Simulation summary

Within LDA, CaRhZn₅ (P4/mmm) is found to have a ΔH_f of -0.15 eV per atom.
In3Ga (Pm-3m) was studied in optPBE-vdW, where its ΔH_f equals 0.03 eV per atom.
Within PET-OMat-S (machine-learned potential), BaAg2AlSn (Imm2) is found to have a ΔH_f of -0.31 eV per atom.
PtGe₃S₄Se₂Te₂ (P1) was studied in PET-OMat-S+D3(BJ) (machine-learned potential), where its ΔH_f equals -0.25 eV per atom.
Within r2SCAN, TaNb₂Cu₆In₃ (Cmmm) is found to have a ΔH_f of 0.06 eV per atom.
Within r2SCAN, MnFe₂Ga (Fm-3m) (remark: not the ground state; doubtful) is found to have a ΔH_f of 0.05 eV per atom.
Within PBEsol+SOC, Hf₂GaN (P6₃/mmc) (remark: doubtful: it includes the strain energy of another functional's geometry) is found to have a ΔH_f of -1.26 eV per atom.
Zr₂NbN₃ (P-3m1) was studied in r2SCAN, where its ΔH_f equals -1.67 eV per atom.